B1 ZnO, +1% (001) biaxial strain
functional: r2SCAN+D3(BJ)-ATM
lowest optical phonon at the zone centre (negative if imaginary): 212.6 cm⁻¹

Ba$_{2}$TiSnO$_{6}$ (#123), -1% (001) biaxial strain
functional: DFT (PBE)
strain normal to the (001) plane: 0.727 %

TaWGe$_{2}$Si$_{2}$ (#12)
functional: DFT (PBEsol)
shortest distance from Si to its first shell of neighbours: 2.676 Å
longest distance from Si to its first shell of neighbours: 2.730 Å

GaAlO$_{3}$ (#161), under uniaxial strain of -2% in the [0001] direction
functional: DFT (PBE)
lowest optical phonon at the zone centre (negative if imaginary): 184.0 cm⁻¹

Cu$_{3}$FeSi$_{4}$ (#146)
functional: optB88-vdW
density of states within about 0.2 eV of the Fermi level: 0.440 states/eV per atom

BaCu$_{2}$O$_{2}$ (#141), -3% (100) biaxial strain
functional: LDA+U
hole mass (harmonic mean over directions): 0.720 m_e
energy relative to the unstrained cell: 17.72 meV/atom
mean in-plane stress, positive in tension: -6.355 GPa

Ta$_{4}$NbWCN$_{5}$ (#6)
functional: DFT (PBE)
shortest distance from W to its first shell of neighbours: 2.014 Å
longest distance from W to its first shell of neighbours: 2.027 Å

K3SI (R3)
functional: PBE+D3(BJ)
mean electron effective mass: 0.36 m_e

Sr$_{2}$N (#166), under uniaxial strain of +0.5% in the [0001] direction
functional: DFT (PBEsol)
mean transverse strain: -0.016 %

FePd (#166), ferromagnetic (10-11) planes stacked antiferromagnetically
functional: DFT (r2SCAN)
density of states within about 0.4 eV of the Fermi level: 0.934 states/eV per atom
largest spin moment on one atom: 3.152 μB
experiment: FePd (CuAuI type, P4/mmm): ordered moment = 2.85 μB (for Fe)

Sr$_{2}$ScMnO$_{5}$F (#47)
functional: DFT (PBEsol)
remark: not the ground state
shear modulus (Hill average): 91.07 GPa
Young's modulus (Hill average): 226.4 GPa
largest spin moment on one atom: 2.336 μB
Poisson's ratio (Hill average): 0.243
longitudinal speed of sound in a polycrystal: 7.243 km/s
transverse speed of sound in a polycrystal: 4.221 km/s

W3MoFe8 (P3m1), -2% biaxial strain in the (10-10) plane
functional: DFT (PBE)
remark: doubtful
lattice constant c: 7.623 Å
density: 12.71 g/cm³
mean distance to the nearest neighbour: 2.407 Å
shortest distance from Fe to its first shell of neighbours: 2.226 Å
longest distance from Fe to its first shell of neighbours: 2.405 Å
strain normal to the (10-10) plane: 1.495 %

ordered Mg$_{0.5}$Cd$_{0.5}$Ga$_{2}$O$_{4}$ (#216), (001) biaxial strain, ε$_{∥}$ = +2%, ε$_{⊥}$ = 0
functional: GFN1-xTB (tight binding)
energy relative to the unstrained cell: 5.401 meV/atom
mean in-plane stress, positive in tension: 3.558 GPa

ScAl$_{2}$N$_{3}$ (#71), constrained to the GaAl$_{2}$N$_{3}$ lattice
functional: DFT (PBEsol)
lowest optical phonon at the zone centre (negative if imaginary): 250.1 cm⁻¹
mean electronic relative permittivity: 6.891
long-wavelength refractive index (mean over directions): 2.625

Hf$_{2}$SnS$_{3}$Se$_{3}$, 2D sheet
functional: SCAN
calculated smallest direct gap: 1.443 eV

TlMnFeF6 (C2/c)
functional: DFT (r2SCAN)
largest spin moment on one atom: 4.570 μB

Hf$_{4}$ZnSi (#97), ε = +2% along [110], all other strain components zero
functional: PET-OMAD-S (machine-learned potential)
energy relative to the unstrained cell: 4.203 meV/atom
uniaxial stress, positive in tension: 3.566 GPa

Co$_{5}$Ni (#10), -1.5% (001) biaxial strain
functional: DFT (PBEsol)
longest distance from Co to its first shell of neighbours: 2.462 Å
strain normal to the (001) plane: 0.823 %

Ni3Zn3Sn2 (Pmm2)
functional: MACE-MPA-0 (machine-learned potential)
formation energy: -0.06 eV/atom

CuCd5O6 (P31m)
functional: DFT (PBEsol)
largest spin moment on one atom: 0.570 μB

ordered Ge$_{0.5}$Si$_{2.5}$N$_{4}$ (#82), +1.6% (001) biaxial strain
functional: HSE06@PBE
calculated band gap: 5.05 eV

Cs₂Au₂Br₃Cl₃ (Fmm2, No. 42)
functional: DFT (PBEsol)
calculated smallest direct gap: 0.807 eV

MnS (#166), +1.2% (0001) biaxial strain
functional: DFT (LDA)
net magnetic moment: 0.00 μB/atom

WTiS$_{3}$Se (#156), at p = 4.5 GPa
functional: DFT (PBEsol)
density of states within about 0.2 eV of the Fermi level: 0.282 states/eV per atom